First-principles data

Task: estimate the r²SCAN result for ordered RbMg₀.₅Hg₁.₅F₆ (R-3m).
Answer: Curie temperature 138 K, spin wave stiffness 481 meV Å² and exchange stiffness 1.1 pJ/m